## cyclo[CCCH(O)CHCH]* on Ru(10-11)
optB88-vdW//rev-vdW-DF2 results
remark: the same calculation in rev-vdW-DF2 missed its lab check
formation energy w.r.t. H<sub>2</sub>O(g) + CH<sub>4</sub>(g) + H<sub>2</sub>(g): 5.45 eV

## CNH adsorbed on Rh(111)
RPBE//rev-vdW-DF2 results
remark: the same calculation in rev-vdW-DF2 missed its lab check
formation energy w.r.t. CH<sub>4</sub>(g) + NH<sub>3</sub>(g) + H<sub>2</sub>(g): 2.09 eV

## cyclo[CH<sub>2</sub>CH<sub>2</sub>CH<sub>2</sub>CH<sub>2</sub>CH] adsorbed on Si-terminated C54-TiSi<sub>2</sub>(111)
r²SCAN+rVV10//rev-vdW-DF2 results
remark: the same calculation in rev-vdW-DF2 missed its lab check
E<sub>f</sub> (vs. CH<sub>4</sub>(g), H<sub>2</sub>(g)): 3.84 eV

## acac adsorbed on Al/Ni-terminated NiAl(110) precovered with 12.8 Al per nm², 0.94 nm² cell, acac: acetylacetonate
optB88-vdW//rev-vdW-DF2 results
remark: the same calculation in rev-vdW-DF2 missed its lab check on clean surfaces; the surface itself rearranges
formation energy w.r.t. CH<sub>4</sub>(g) + H<sub>2</sub>O(g) + H<sub>2</sub>(g): 2.77 eV
change in adsorption energy relative to the clean surface (positive = weaker binding): -0.93 eV

## Al(C<sub>2</sub>H<sub>5</sub>)F on the mixed aluminum/iridium-terminated IrAl (110) surface
r²SCAN+rVV10//rev-vdW-DF2 results
remark: the same calculation in rev-vdW-DF2 missed its lab check
formation energy relative to Al(s), CH<sub>4</sub>(g), HF(g) and H<sub>2</sub>(g): -2.15 eV

## CH3CHCH3 adsorbed on Al-terminated Al3Ti(110)
rev-vdW-DF2 results
remark: this method missed its lab check
E<sub>f</sub> (vs. CH<sub>4</sub>(g), H<sub>2</sub>(g)): 1.76 eV

## one H sitting in an O vacancy of amorphous In-Ga oxide having In:Ga = 1:1, chemical potentials from (1/2)O<sub>2</sub> and (1/2)H<sub>2</sub>, E<sub>F</sub> at the CB edge, mean value for 8 sites with 1 In/2 Ga coordination
hybrid DFT (HSE06) results
remark: a learned potential made the glass; not checked against measurements; some of its traps are shallow in r2SCAN, and may ionise in a larger cell
formation energy of the defect in the -1 charge state: 4.80 eV

## chlorine interstitial in low-density a-InGaZnO<sub>4</sub> with a density of 5.24 g cm⁻³, site where it sits as a chloride ion in charge state -1, Cl bonded to Zn at 2.40 Å and In at 2.66 Å, E<sub>F</sub> at the CBM, relative to ½Cl<sub>2</sub>
HISS results
remark: a learned potential made the glass; not checked against measurements; one site in one model
formation energy of the defect in the -1 charge state: -1.99 eV

## Co(CO)<sub>3</sub>(ads) on CoSi<sub>2</sub>(111) with Si termination
r²SCAN+rVV10//rev-vdW-DF2 results
remark: the same calculation in rev-vdW-DF2 missed its lab check; some starts fell apart, so it may be short-lived
formation energy relative to Co(s), CH<sub>4</sub>(g), H<sub>2</sub>O(g) and H<sub>2</sub>(g): 5.37 eV

## Ti2AlN (P63/mmc), neutral Al vacancy
optB86b-vdW on r²SCAN geometries results
remark: not checked against measurements
formation energy with μ_Al = E<sub>bulk</sub>(Al): 3.13 eV

## V_O near the a-Al<sub>2</sub>O<sub>3</sub>/a-InGaZnO<sub>4</sub> interface, layer: amorphous InGaZnO<sub>4</sub>, distance from interface 2: 3.9 Å, bonded atoms: 3 Ga + 1 Zn, Fermi level: VBM of a-InGaZnO<sub>4</sub>, reference: O<sub>2</sub> molecules
hybrid DFT (HSE06) results
remark: one site in one model; not converged with the cell's size; an unsure charge correction; a lower structure may be missing; not checked against measurements
formation energy, charge state +2: -2.49 eV

## SiHI* on Si-terminated t-MoSi<sub>2</sub>(112)
rev-vdW-DF2 results
remark: this method missed its lab check
formation energy w.r.t. SiH<sub>4</sub>(g) + HI(g) + H<sub>2</sub>(g): -1.57 eV

## CH3CCHC(CH2)O adsorbed on Mo(321)
RPBE//rev-vdW-DF2 results
remark: the same calculation in rev-vdW-DF2 missed its lab check
formation energy w.r.t. CH<sub>4</sub>(g) + H<sub>2</sub>O(g) + H<sub>2</sub>(g): 4.82 eV

## molecular O<sub>2</sub> interstitial defect in amorphous GaZnO (Ga/Zn = 2/1), adjacent to a void, where the 0 charge state is a spin-triplet O<sub>2</sub> molecule with one O coordinated to Zn at 2.34 Å and the other to no cation, E<sub>F</sub> at the conduction band edge, with respect to gaseous O<sub>2</sub>
hybrid DFT (HSE06) results
remark: a learned potential made the glass; not checked against measurements, and a related check on crystals missed; without dispersion; one site in one model
formation energy of the defect in the -1 charge state: 0.02 eV
formation energy of the defect in the -2 charge state: -0.65 eV

## interstitial molecular O<sub>2</sub> in amorphous Ga<sub>2</sub>O<sub>3</sub>, cavity-adjacent position occupied in the 0 charge state by spin-triplet O<sub>2</sub>, both O atoms uncoordinated by metal, ε<sub>F</sub> at the CBM, chemical potential taken from O<sub>2</sub> gas
DFT (r2SCAN) results
remark: a learned potential made the glass; not checked against measurements, and a related check on crystals missed; without dispersion; one site in one model
formation energy of the defect in the 0 charge state: 0.98 eV
formation energy of the defect in the -1 charge state: 0.12 eV
formation energy of the defect in the -2 charge state: -0.64 eV

## F interstitial in amorphous In-Ga-Zn-O (In:Ga:Zn = 4:1:1), site of a threefold-coordinated fluoride anion at charge -1, F–In distances of 2.11, 2.15 and 2.64 Å, Fermi energy at the conduction band edge, with respect to ½F<sub>2</sub>
hybrid DFT (HSE06) results
remark: a learned potential made the glass; not checked against measurements; one site in one model
formation energy of the defect in the -1 charge state: -3.01 eV